Calculated properties

[r2SCAN] TaNiGe (No. 129): interband part of Im ε(ω) at a photon energy of 0.5 eV = 56, interband part of Im ε(ω) at a photon energy of 0.75 eV = 44, interband part of Im ε(ω) at a photon energy of 1 eV = 25, interband part of Im ε(ω) at a photon energy of 1.25 eV = 23, interband part of Im ε(ω) at a photon energy of 1.5 eV = 24, interband part of Im ε(ω) at a photon energy of 2 eV = 20
[r2SCAN] Hf2AgGa3 (Cm): interband part of Im ε(ω) at a photon energy of 0.5 eV = 50, interband part of Im ε(ω) at a photon energy of 0.75 eV = 50, interband part of Im ε(ω) at a photon energy of 1 eV = 33, interband part of Im ε(ω) at a photon energy of 1.25 eV = 25, interband part of Im ε(ω) at a photon energy of 1.5 eV = 21, interband part of Im ε(ω) at a photon energy of 2 eV = 19
[r2SCAN] NaLuCu2P2 (P-3m1): interband part of Im ε(ω) at a photon energy of 3 eV = 7.0, interband part of Im ε(ω) at a photon energy of 5 eV = 6.4
[r2SCAN] Ir2Cu3 (No. 166): interband part of Im ε(ω) at a photon energy of 0.5 eV = 103, interband part of Im ε(ω) at a photon energy of 0.75 eV = 79, interband part of Im ε(ω) at a photon energy of 1 eV = 62, interband part of Im ε(ω) at a photon energy of 1.25 eV = 42, interband part of Im ε(ω) at a photon energy of 1.5 eV = 36, interband part of Im ε(ω) at a photon energy of 2 eV = 24
[r2SCAN] Ca2CuGa3 (Pmm2): interband part of Im ε(ω) at a photon energy of 3 eV = 8.5, interband part of Im ε(ω) at a photon energy of 5 eV = 5.6
[r2SCAN] Pt4Cu3 (No. 146): interband part of Im ε(ω) at a photon energy of 0.5 eV = 126, interband part of Im ε(ω) at a photon energy of 0.75 eV = 99, interband part of Im ε(ω) at a photon energy of 1 eV = 78, interband part of Im ε(ω) at a photon energy of 1.25 eV = 61, interband part of Im ε(ω) at a photon energy of 1.5 eV = 43, interband part of Im ε(ω) at a photon energy of 2 eV = 23
[r2SCAN] La3Mg3Ni2 (No. 12): interband part of Im ε(ω) at a photon energy of 3 eV = 10, interband part of Im ε(ω) at a photon energy of 5 eV = 5.1
[r2SCAN] Mg5Rh2Pd (Pbam): interband part of Im ε(ω) at a photon energy of 0.5 eV = 76, interband part of Im ε(ω) at a photon energy of 0.75 eV = 38, interband part of Im ε(ω) at a photon energy of 1 eV = 31, interband part of Im ε(ω) at a photon energy of 1.25 eV = 21, interband part of Im ε(ω) at a photon energy of 1.5 eV = 15, interband part of Im ε(ω) at a photon energy of 2 eV = 16
[r2SCAN] La2Ni4ZnSi3 (No. 115): interband part of Im ε(ω) at a photon energy of 3 eV = 11, interband part of Im ε(ω) at a photon energy of 5 eV = 9.5
[r2SCAN] MgNiAu2 (No. 123): interband part of Im ε(ω) at a photon energy of 0.5 eV = 47, interband part of Im ε(ω) at a photon energy of 0.75 eV = 32, interband part of Im ε(ω) at a photon energy of 1 eV = 41, interband part of Im ε(ω) at a photon energy of 1.25 eV = 40, interband part of Im ε(ω) at a photon energy of 1.5 eV = 27, interband part of Im ε(ω) at a photon energy of 2 eV = 21
[r2SCAN] La8In2Bi (No. 12): interband part of Im ε(ω) at a photon energy of 3 eV = 10, interband part of Im ε(ω) at a photon energy of 5 eV = 5.2
[r2SCAN] CaRuRhP2 (I-4m2): interband part of Im ε(ω) at a photon energy of 3 eV = 11, interband part of Im ε(ω) at a photon energy of 5 eV = 8.2
[r2SCAN] CaLaPdZn (F-43m): interband part of Im ε(ω) at a photon energy of 0.5 eV = 71, interband part of Im ε(ω) at a photon energy of 0.75 eV = 38, interband part of Im ε(ω) at a photon energy of 1 eV = 18, interband part of Im ε(ω) at a photon energy of 1.25 eV = 8.9, interband part of Im ε(ω) at a photon energy of 1.5 eV = 6.9, interband part of Im ε(ω) at a photon energy of 2 eV = 13
[r2SCAN] LaCu2Si (R-3m): interband part of Im ε(ω) at a photon energy of 0.5 eV = 47, interband part of Im ε(ω) at a photon energy of 0.75 eV = 40, interband part of Im ε(ω) at a photon energy of 1 eV = 27, interband part of Im ε(ω) at a photon energy of 1.25 eV = 16, interband part of Im ε(ω) at a photon energy of 1.5 eV = 15, interband part of Im ε(ω) at a photon energy of 2 eV = 15
[r2SCAN] NaPd3O4 (No. 223): interband part of Im ε(ω) at a photon energy of 0.5 eV = 30, interband part of Im ε(ω) at a photon energy of 0.75 eV = 20, interband part of Im ε(ω) at a photon energy of 1 eV = 8.2, interband part of Im ε(ω) at a photon energy of 1.25 eV = 4.7, interband part of Im ε(ω) at a photon energy of 1.5 eV = 8.6, interband part of Im ε(ω) at a photon energy of 2 eV = 11
[r²SCAN+rVV10] AgSnSe (No. 14): interband part of Im ε(ω) at a photon energy of 3 eV = 18, interband part of Im ε(ω) at a photon energy of 5 eV = 6.6
[r2SCAN] MgAgSn (No. 139): interband part of Im ε(ω) at a photon energy of 0.5 eV = 133, interband part of Im ε(ω) at a photon energy of 0.75 eV = 75, interband part of Im ε(ω) at a photon energy of 1 eV = 35, interband part of Im ε(ω) at a photon energy of 1.25 eV = 23, interband part of Im ε(ω) at a photon energy of 1.5 eV = 16, interband part of Im ε(ω) at a photon energy of 2 eV = 9.0
[r2SCAN] orthorhombic URe2: interband part of Im ε(ω) at a photon energy of 3 eV = 24, interband part of Im ε(ω) at a photon energy of 5 eV = 15
[r2SCAN] Sr2CaSn9 (No. 123): interband part of Im ε(ω) at a photon energy of 3 eV = 5.7, interband part of Im ε(ω) at a photon energy of 5 eV = 4.8
[r2SCAN] MoNiPdPt (No. 99): interband part of Im ε(ω) at a photon energy of 3 eV = 19, interband part of Im ε(ω) at a photon energy of 5 eV = 7.1
[r2SCAN] Zr9Cu2P4 (P4/mbm): interband part of Im ε(ω) at a photon energy of 3 eV = 13, interband part of Im ε(ω) at a photon energy of 5 eV = 9.8
[r2SCAN] Ca4Ag3Ga (No. 123): interband part of Im ε(ω) at a photon energy of 3 eV = 6.1, interband part of Im ε(ω) at a photon energy of 5 eV = 3.5
[r2SCAN] testibiopalladite (PdSbTe): interband part of Im ε(ω) at a photon energy of 0.5 eV = 68, interband part of Im ε(ω) at a photon energy of 0.75 eV = 33, interband part of Im ε(ω) at a photon energy of 1 eV = 25, interband part of Im ε(ω) at a photon energy of 1.25 eV = 26, interband part of Im ε(ω) at a photon energy of 1.5 eV = 24, interband part of Im ε(ω) at a photon energy of 2 eV = 21
[r2SCAN] Sr3Au4Zn2In2 (No. 164): interband part of Im ε(ω) at a photon energy of 0.5 eV = 71, interband part of Im ε(ω) at a photon energy of 0.75 eV = 43, interband part of Im ε(ω) at a photon energy of 1 eV = 19, interband part of Im ε(ω) at a photon energy of 1.25 eV = 14, interband part of Im ε(ω) at a photon energy of 1.5 eV = 15, interband part of Im ε(ω) at a photon energy of 2 eV = 13